DFT results

DFT (PBEsol) run on LaSb2FeO6 (R3), at 5 GPa finished: total magnetic moment per atom = 0.50 Bohr magnetons per atom